Computed values

Calculations on a Se dopant on an O site (SeO) in monoclinic HfO2 (charge -1, spin 1/2, on the O site with 3 Hf at a mean 2.08 Å, about C1 symmetry, nucleus: O with 3 Hf at 2.03 to 2.18 Å, 2.18 Å from the atom with the most spin) with r²SCAN on HSE06 geometries yield an eQV_zz/h at the ¹⁷O nucleus of 1.63 MHz and a spin density integrated over the atom's Voronoi cell of 0.047 electrons.